[r²SCAN+rVV10] MFM capacitor at V = 0 (film: Pca21 Hf₀.₅Zr₀.₅O₂ (001), both electrodes: Mo (110)), 8 cation planes thick, ordered alloy, bcc Mo strained to fit the film, single domain, polarization counted from cubic fluorite, with Ge in place of all the outermost cations at its top interface, polarized toward the top interface, at the interface that the polarization points toward (remark: not checked against measurements; an interface reacted): number of contacts per unit area between film O and electrode Mo atoms = 17.7 per nm², length of the shortest contact between oxygen in the film and molybdenum in the electrode = 1.99 Å, average O(film)–Mo(electrode) bond length = 2.12 Å, number of contacts per unit area between film Ge and electrode Mo atoms = 17.7 per nm², length of the shortest contact between germanium in the film and molybdenum in the electrode = 2.48 Å, average Ge(film)–Mo(electrode) bond length = 2.85 Å
[r²SCAN+rVV10] MFM capacitor at V = 0 (film: Pca21 HfO₂ (001), both electrodes: Mo (110)), 8 cation planes thick, bcc Mo strained to fit the film, abrupt single-domain model, polarization counted from cubic fluorite, with 1 O added for each outermost cation at its top interface, polarized away from the top interface, at the interface that the polarization points toward (remark: not checked against measurements): number of contacts per unit area between film O and electrode Mo atoms = 8.9 per nm², length of the shortest contact between oxygen in the film and molybdenum in the electrode = 2.06 Å, average O(film)–Mo(electrode) bond length = 2.13 Å, number of contacts per unit area between film Hf and electrode Mo atoms = 28.0 per nm², length of the shortest contact between hafnium in the film and molybdenum in the electrode = 2.83 Å, average Hf(film)–Mo(electrode) bond length = 3.24 Å
[r²SCAN+rVV10] shorted capacitor of polar (Pca21) Hf0.5Zr0.5O2 (001) on Ti-ended TiN(111) and under Mo(110), 8 cation planes thick, ordered alloy, rock-salt TiN and bcc Mo strained to fit the film, abrupt single-domain model, polarization counted from cubic fluorite, polarized away from the top interface, at the interface that the polarization points away from (remark: not checked against measurements; the film became distorted at an interface): number of contacts per unit area between film O and electrode Mo atoms = 18.9 per nm², length of the shortest contact between oxygen in the film and molybdenum in the electrode = 2.08 Å, average O(film)–Mo(electrode) bond length = 2.19 Å, number of contacts per unit area between film Zr and electrode Mo atoms = 13.9 per nm², length of the shortest contact between zirconium in the film and molybdenum in the electrode = 2.93 Å, average Zr(film)–Mo(electrode) bond length = 3.37 Å